a-InGaZnO4 model prepared by cooling at 3 K/ps, Ga atom (bonded to 5 O; 3.51 Å from the defect) at interstitial H (charge -1; as a hydroxyl; nearest metals Ga at 2.4 Å, In at 2.5 Å, In at 2.8 Å, In at 3.2 Å and Zn at 3.3 Å) by r2SCAN meta-GGA (remark: not checked against measurements; a learned potential made the glass; it may ionize in a larger cell; metals trap two of the electrons, and in HSE06 such forms are almost never as stable as charge +1; includes a lasting rearrangement of the glass; without the cell's charged background, about 0.2 eV higher per unit of positive charge; with the core hole its sign may differ) → initial-state Ga 1s core-level binding energy shift relative to the Ga average in the defect-free film -0.07 eV, initial-state gallium 1s core-electron binding energy minus that of the same atom without the defect 0.05 eV
H2* dissociation to 2 H* on Mo(111) by optB88-vdW//rev-vdW-DF2 (remark: the same calculation in rev-vdW-DF2 missed its lab check) → forward activation barrier from the adsorbed reactant 0.12 eV, apparent activation energy relative to the gas-phase reactant -0.07 eV
substitutional Sn on Ti sites at the (011) twin boundary in C54 TiSi2, 0.88 solute atoms per nm², with a the shortest axis and c the longest by DFT (PBEsol) (remark: not checked against measurements) → E_seg at the most stable site vs. the same site type in bulk TiSi2 (negative if bound) -0.97 eV
reaction Ru(EtCp)(dmpd)* → Ru(EtCp)* + dmpd* on Ru(0001) precovered with 1.3 dmpd per nm², 1.59 nm² cell, dmpd: 2,4-dimethylpentadienyl by r²SCAN+rVV10//rev-vdW-DF2 (remark: the same calculation in rev-vdW-DF2 missed its lab check on clean surfaces' barriers; only an estimate, as no saddle converged) → forward activation barrier from the adsorbed reactant 1.07 eV
bixbyite Y2O3, Mn on Y's site, in its lowest form at each charge by HSE06 hybrid DFT (remark: not checked against measurements) → E(+/0) - E_VBM 1.96 eV, pressure coefficient of ε(+1/0) − EV 44 meV/GPa, shift per unit pressure of the (+1/0) trap depth measured from the conduction band edge, EC − ET -15 meV/GPa
beta-Ga2O3 [C2/m], point defect Ar(i), in the lowest form on its migration path by r2SCAN meta-GGA (remark: not checked against measurements) → defect relaxation volume for q = 0 18.7 Å^3
the 180° domain wall on (11-20) in R3c LiNb0.636Ta0.364O3, the Y wall, one random arrangement of 220 sites by HSE06 on r²SCAN+rVV10 geometries (remark: not checked against measurements) → DW energy 136 mJ/m², mean barrier for uniform one-step translation of the domain wall without kinks or nuclei 28 mJ/m²
bare W(110), trimethylaluminium adsorbed on a full inhibitor layer of acetic acid (bound by AcOH → C2H3O2* + ½ H2; 7.4 per nm²), less one molecule per cell,, 1.48 nm² cell, gas at 10 Pa by transition-state theory on r²SCAN+rVV10 (remark: not checked against measurements; a better pose may have been missed; the inhibitors move aside, over an unknown barrier; with estimated vibrations) → log10 θ_mol,eq (fractional, non-reactive) at 250 °C -10.5
wurtzite GaN with Ca on 4.17% of the cation sites and Zr on 4.17% of the cation sites, stress-free, one quasi-random Ga44Ca2Zr2N48 cell by r2SCAN meta-GGA (remark: not checked against measurements) → stiffened longitudinal acoustic velocity along c 7.67 km/s
fluorine-passivated wurtzite ZnO(10-10) with 11.9 fluorine atoms per nm², reaction Zn* + 2 F* + 2 Htfac(g) → Zn vacancy + Zn(tfac)2(g) + 2 HF(g) (tfac = trifluoroacetylacetonate) at a top Zn atom (originally bonded to 4 F and 1 O), 1.34 nm² cell by HSE06-D3(BJ)//r²SCAN+rVV10 (remark: r2SCAN+rVV10 missed its lab check on which materials etch; the surface is metastable, as it has a lower form) → energy change of the overall reaction per etched atom 1.43 eV
cation–anion codoped Pca2₁ Hf0.5Zr0.5O2 (Al on 12.5% of cation sites, F on 6.25% of anion sites), stress-free, one quasi-random Hf14Zr14Al4O60F4 cell, single domain, axis 1 the long one and 3 along the polarization as counted from fluorite by r²SCAN+rVV10 (remark: not checked against measurements; a more distorted form of the stress-free polar phase is lower) → elastic tensor component C11 290 GPa, elastic tensor component C22 373 GPa, elastic tensor component C33 376 GPa, elastic tensor component C23 128 GPa, elastic tensor component C13 79 GPa, elastic tensor component C12 116 GPa
CN adlayer on the Si-terminated Mo3Si(110) surface, 1.35 nm² cell by optB88-vdW//rev-vdW-DF2 (remark: not checked against measurements; lies above a mixture of thinner and denser layers in rev-vdW-DF2) → ΔEf per adsorbate at θ = 3.0 nm⁻² (ref. CH4(g), NH3(g), H2(g)) 2.44 eV
the reaction AlHF2* → AlF2* + H* on Al/Ir-terminated IrAl(110) by optB88-vdW//rev-vdW-DF2 (remark: the same calculation in rev-vdW-DF2 missed its lab check; a bond is so stretched that an adsorbate may be little more than its pieces) → forward activation barrier from the adsorbed reactant 0.22 eV
a-Si3N4 with an areal density of 4.3 per nm² for NH2 and 4.3 per nm² for NH, reaction N-H* + Ru(EtCp)(dmpd) → N-Ru(EtCp)* + Hdmpd (Ru(EtCp)(dmpd) = (2,4-dimethylpentadienyl)(ethylcyclopentadienyl)ruthenium) at a full inhibitor layer of acetic acid (bound by AcOH + NH2* → C2H3O2* + NH3; 4.3 per nm²), 1.16 nm² cell by HSE06-D3(BJ)//r²SCAN+rVV10 (remark: not checked against measurements; its edge-sharing tetrahedra may be unusually reactive; one patch of a glass that a learned potential made; the slab has a lower form) → ΔE, separated reactants → adsorbed products 0.62 eV, ΔE_rxn (separated reactants → separated products) 1.50 eV
amorphous Al2O3 film surface with an areal OH density of 7.2/nm², full inhibitor layer of hexamethyldisilazane (bound by SiMe3(NHSiMe3) + H* → SiC3H9* + SiC3H11N), 1.11 nm² cell, 2.7 molecules per nm² by rev-vdW-DF2//r²SCAN+rVV10 (remark: r2SCAN+rVV10 missed its lab check on layers' densities and losses; one patch of a glass that a learned potential made; the slab has a lower form; this layer may not form) → mean per-molecule reaction energy (ΔE) -0.79 eV, re-adsorption reaction energy of the least strongly bound molecule -0.69 eV
quartz-type GeO2, point defect Cr(Ge) by HSE06 hybrid DFT → nearest-neighbour distance dNN of Cr (neighbour: O), charge -1 1.84 angstrom, chromium displacement from the lattice site in the -1 charge state 0.16 angstrom
clean Pt(111), reaction Ru(chd)(CO)3 → RuC9H8O3* (in which its Ru-C bond parts; Ru(chd)(CO)3 = tricarbonyl(1,3-cyclohexadiene)ruthenium), 1.07 nm² cell, gas at 10 Pa by transition-state theory on rev-vdW-DF2//r²SCAN+rVV10 (remark: this method missed its lab check on sticking probabilities; its electronic state is in doubt; the adsorbed molecule has a nearly broken bond; the saddle may be that of another motion; with estimated vibrations) → decadic logarithm of the rate coefficient in s⁻¹ for reaction out of the adsorbed state at 250 °C -6.8
the gas-phase dissociative electron attachment e⁻ + Si(NsBu2) → Si + NsBu2⁻ by B2GP-PLYP-D3(BJ)//ωB97X-D3(BJ) (remark: not checked against measurements) → thermodynamic threshold (T = 0 K) 2.99 eV
3C-SiC [F-43m], point defect Cr(C), charge +1, 3 unpaired electrons, Cr relaxed off the site, like an interstitial beside a vacancy, no free-carrier scattering, 1e20 defects/cm³ by r²SCAN + T-matrix and Boltzmann transport (remark: this method missed its lab check on dopants that give free carriers; the defect's scattering is probably a little low; leaves out scattering by the defect's spin or reorientation) → average rate of phonon scattering by defects at 2 THz from bond-stiffness changes alone 0.48 ns⁻¹, average rate of phonon scattering by defects at 3 THz from bond-stiffness changes alone 3.4 ns⁻¹, average rate of phonon scattering by defects at 4 THz from bond-stiffness changes alone 21 ns⁻¹, average rate of phonon scattering by defects at 6 THz from bond-stiffness changes alone 130 ns⁻¹, average rate of phonon scattering by defects at 8 THz from bond-stiffness changes alone 190 ns⁻¹, average rate of phonon scattering by defects at 12 THz from bond-stiffness changes alone 140 ns⁻¹
V(001)/P4mm-BaTiO3(001)/V(001) junction in short circuit, 17 cation planes thick, ending in BaO, bcc V strained to fit the film, abrupt single-domain model, polarity named as it started by RPBE on r²SCAN+rVV10 geometries (remark: not checked against measurements; the electrode is strained by up to 5.9%; the film lost most of its polarization as it relaxed; carriers spilled into the film in r2SCAN+rVV10, so barriers and fields reflect a pinned band edge, not the interface; rough, as the potential in the film isn't linear) → out-of-plane electric field in the film (negative when opposite to the polarization) -0.1 MV/cm
zinc-blende Si0.5Ge0.5 [F-43m], point defect Y(Si), an ordered alloy, net spin 0 μB at charge +1 and 1 μB at charge 0 by HISS (remark: this method missed its lab check) → E(+/0) - E_VBM 0.13 eV, E_CBM - E(+/0) 1.22 eV
Co(tmeda)Cl2 adsorbed on Co/Si-terminated CoSi(100), tmeda: tetramethylethylenediamine by RPBE//rev-vdW-DF2 (remark: the same calculation in rev-vdW-DF2 missed its lab check on binding energies) → ΔG of adsorption at 200 °C and a pressure of 10 Pa, harmonic adsorbate model 0.56 eV, ΔG of adsorption at 300 °C and a pressure of 10 Pa, harmonic adsorbate model 0.90 eV, ΔG of adsorption at 400 °C and a pressure of 10 Pa, harmonic adsorbate model 1.25 eV
TaP [I41md], free-standing 1.09 nm thick (112) film, 10 atomic layers, unlike faces with the top one Ta-terminated by PBEsol + non-self-consistent spin-orbit coupling on rescaled r²SCAN geometries (remark: functionals differ widely on its moments) → electronic density of states at the Fermi energy, N(EF) 0.494 states/(eV atom)
Al-doped wurtzite ZnO with Al on 12.5% of cation sites and charge-compensating vacancies on 6.25% of cation sites, stress-free, one quasi-random Zn39Al6O48 cell by HSE06 hybrid DFT (remark: not checked against measurements) → static dielectric constant perpendicular to c at fixed strain 7.89, c-axis static dielectric constant, strain-clamped 9.52